* ordered W0.875Mo0.125 in P-4m2, tetragonal, +1.5% axial strain in the [110] direction: r2SCAN density of states within about 0.2 eV of the Fermi level 0.309 states/eV per atom, energy relative to the unstrained cell 3.377 meV/atom, uniaxial stress, positive in tension 4.454 GPa
* ordered Sn0.25Si0.25Ge0.5 in R-3m, rhombohedral, biaxial ε∥ = +2.25%, (0001) plane: AM05 density of states within about 0.2 eV of the Fermi level 0.150 states/eV per atom
* Al2C2Cd3Si3 in P-6m2, hexagonal, under an applied pressure of 3 GPa: LDA density of states within about 0.2 eV of the Fermi level 0.416 states/eV per atom
* Co3Ge4Ni in R3, rhombohedral: PBE density of states within about 0.2 eV of the Fermi level 0.468 states/eV per atom
* HfNTi in Cmmm, orthorhombic: PBE density of states within about 0.2 eV of the Fermi level 0.466 states/eV per atom
* BaMoS3 in P63/mmc, +1.6% biaxial strain in the (11-20) plane: PW91 density of states within about 0.2 eV of the Fermi level 0.390 states/eV per atom, spin polarisation near the Fermi level 65.78 %, largest spin moment on one atom 1.169 μB
* CuMgO2 in P-6m2, hexagonal: revPBE density of states within about 0.2 eV of the Fermi level 0.461 states/eV per atom, mean Fermi velocity 2.880 10⁵ m/s
* Ni3Pt in Pmmm, orthorhombic: PBE density of states within about 0.2 eV of the Fermi level 1.594 states/eV per atom, mean Fermi velocity 2.237 10⁵ m/s, spin polarisation near the Fermi level -73.18 %, largest spin moment on one atom 0.703 μB, Drude plasma energy (mean over directions) 6.041 eV, resistivity times mean free path, ρλ (mean over directions) 5.385 10⁻¹⁶ Ω m²